PBEsol gives NaAuS2 in C2/m a density of 5.225 g/cm³, a mean distance to the nearest neighbour of 2.475 Å, a lattice constant a of 8.782 Å, a lattice constant b of 3.547 Å, a lattice constant c of 6.909 Å and a β of the conventional cell of 123.0 °. HSE06 predicts that Zn3Hg3Se2S4 in Cm has a density of 6.276 g/cm³, a mean distance to the nearest neighbour of 2.426 Å, a lattice constant a of 15.09 Å, a lattice constant b of 4.059 Å, a lattice constant c of 9.714 Å and a β of the conventional cell of 105.4 °. r2SCAN gives ZnZr3Ti2 in P4/mmm a density of 6.073 g/cm³, a mean distance to the nearest neighbour of 2.979 Å, a lattice constant a of 3.124 Å, a lattice constant c of 12.18 Å and a mean distance from the Zn site to its 12 nearest neighbours of 2.993 Å. r2SCAN predicts that NiCoGa2 in P4/mmm has a density of 9.086 g/cm³, a mean distance to the nearest neighbour of 2.481 Å, a lattice constant a of 2.740 Å, a lattice constant c of 6.257 Å and a mean distance from the Ni site to its 12 nearest neighbours of 2.586 Å. r2SCAN predicts that CuCdGaS3 in Cm has a density of 4.571 g/cm³, a mean distance to the nearest neighbour of 2.315 Å, a lattice constant a of 12.87 Å, a lattice constant b of 3.850 Å, a lattice constant c of 5.550 Å and a β of the conventional cell of 115.4 °. rVV10 gives Br in P2_1/c a density of 4.230 g/cm³, a mean distance to the nearest neighbour of 2.450 Å, a lattice constant a of 4.122 Å, a lattice constant b of 4.152 Å, a lattice constant c of 8.220 Å and a β of the conventional cell of 116.9 °. In the lab, Br2 (orthorhombic, Cmce) shows a density of 4.1 g/cm³. r2SCAN gives cubic NbC ((110) biaxial strain, ε = +2%) a density of 7.533 g/cm³, a mean distance to the nearest neighbour of 2.250 Å, a shortest distance from C to its first shell of neighbours of 2.250 Å, a longest distance from C to its first shell of neighbours of 2.286 Å and a strain normal to the (110) plane of -1.234 %. Experimentally, unstrained NbC (cubic, Fm-3m) has a density of 7.82 g/cm³ (theoretical (fully dense)). r2SCAN gives MgAuPd2 in P4/mmm a density of 11.40 g/cm³, a mean distance to the nearest neighbour of 2.793 Å, a lattice constant a of 4.059 Å and a mean distance from the Au site to its 12 nearest neighbours of 2.819 Å. r2SCAN gives Fr2CdTe2 in Ibam a density of 5.596 g/cm³, a mean distance to the nearest neighbour of 3.314 Å, a lattice constant a of 8.128 Å, a lattice constant b of 15.78 Å, a lattice constant c of 7.532 Å and a mean distance from the Cd site to its 4 nearest neighbours of 2.889 Å. PBEsol predicts that Ra2ScBiO6 in Fm-3m has a density of 8.877 g/cm³, a mean distance to the nearest neighbour of 2.280 Å, a lattice constant a of 8.435 Å and a mean distance from the Sc site to its 6 nearest neighbours of 2.103 Å. r2SCAN gives In3NbS4 in I-43m a density of 4.255 g/cm³, a mean distance to the nearest neighbour of 2.591 Å, a lattice constant a of 7.614 Å and a mean distance from the In site to its 4 nearest neighbours of 3.110 Å. r2SCAN predicts that LuZn2In in Fm-3m has a density of 9.167 g/cm³, a mean distance to the nearest neighbour of 2.914 Å, a lattice constant a of 6.729 Å and a mean distance from the Zn site to its 8 nearest neighbours of 2.914 Å. r2SCAN predicts that BaLaGa2O6 in Fm-3m has a density of 6.966 g/cm³, a mean distance to the nearest neighbour of 2.131 Å, a lattice constant a of 7.872 Å and a mean distance from the Ga site to its 6 nearest neighbours of 1.968 Å. PBEsol predicts that Y2HfGa5 in I4mm has a density of 7.587 g/cm³, a mean distance to the nearest neighbour of 2.735 Å, a lattice constant a of 6.448 Å, a lattice constant c of 7.422 Å and a mean distance from the Y site to its 14 nearest neighbours of 3.165 Å. r2SCAN+rVV10 gives MoW3Te8 in P-6m2 a density of 8.159 g/cm³, a mean distance to the nearest neighbour of 2.721 Å, a lattice constant a of 7.073 Å, a lattice constant c of 7.838 Å, a mean distance from Mo to its 6 nearest neighbours of 2.720 Å and a mean distance from W to its 6 nearest neighbours of 2.721 Å. r2SCAN gives PdCo3Si4 in R3 a density of 7.212 g/cm³, a mean distance to the nearest neighbour of 2.329 Å, a lattice constant a of 6.325 Å, a lattice constant c of 7.886 Å and a mean distance from the Pd site to its 13 nearest neighbours of 2.600 Å.